Calculated properties

Formula & Space group & System & Theory & Remark & Result \\
\hline
Ge1 O8 Pb3 & P-4m2, No. 115 & - & DFT-LDA & doubtful: it includes the strain energy of another functional's geometry & E_f -1.2 eV/atom \\
Ga1 Pt1 Ta1 & P6_3/mmc, No. 194 & - & HSE06 hybrid DFT & - & density of electronic states g(E) within roughly 0.2 eV on either side of the Fermi level 0.463 states/eV per atom \\
half-Heusler ScAuSn & F-43m & - & GW (G0W0 from PBE) & - & calculated energy band gap 0.2 eV \\
Mg4 Se1 Te3 & R3m, No. 160 & - & HSE06 hybrid DFT & - & E_f -1.1 eV/atom \\
C1 Hf1 Sn1 Zr1 & P-3m1, No. 164 & - & HSE06 hybrid DFT & - & lowest zone-center optical phonon frequency (negative if imaginary) 61.56 cm-1 \\
Ga4 Sb2 Se1 Sn1 & I-42m, No. 121 & - & DFT-LDA & - & calculated energy band gap 0.0 eV \\
WMo2VC4 & Pmm2 & - & LAK & - & calculated energy band gap 0.0 eV \\
Ag2 Ir1 Sc3 & P-3m1, No. 164 & - & DFT-LDA & - & density of electronic states g(E) within roughly 0.4 eV on either side of the Fermi level 0.722 states/eV per atom; Hill-averaged shear modulus G_H 39.15 GPa; E_VRH 106.6 GPa; max. Γ phonon freq. (computed cell) 241.8 cm-1; ΔE_mix vs. Pm-3m ScIr and Pm-3m ScAg -7.223 meV/atom; isotropic Poisson ratio (VRH) 0.362 \\
α-Zr2N2S & - & - & M06-2X & - & calculated minimum direct energy gap 5.289 eV \\
Br2 Cl4 Rb2 Zr1 & I4/m, No. 87 & - & DFT (PBEsol) & - & E_f -1.9 eV/atom \\
Ba1 Ca1 Ni1 & P2_1/m, No. 11 & -1% uniaxial strain along [100] & GAM & - & average volume per atom 36 A^3/atom \\
SnSi2 & I-4m2 & -2% biaxial strain in the (001) plane & r2SCAN meta-GGA & - & strain along the (001) plane normal 1.580 % \\
Pd1 V2 & P4/nmm, No. 129 & at 2 GPa & HSE12s & - & density of electronic states g(E) within roughly 0.2 eV on either side of the Fermi level 0.655 states/eV per atom \\
Al3 Nb2 V1 & C2/m, No. 12 & - & DFT (PBEsol) & - & average volume per atom 16 A^3/atom \\
Mo1 Zr5 & C2/m, No. 12 & -1.2% biaxial strain in the (001) plane & HSE06 hybrid DFT & - & density of electronic states g(E) within roughly 0.2 eV on either side of the Fermi level 0.885 states/eV per atom; energy relative to the unstrained structure 3.471 meV/atom; direction-averaged in-plane stress σ_ip (positive for tension) -2.272 GPa \\
Cu4 S4 Zr1 & I-42m, No. 121 & - & DFT-LDA & - & E_f -0.7 eV/atom \\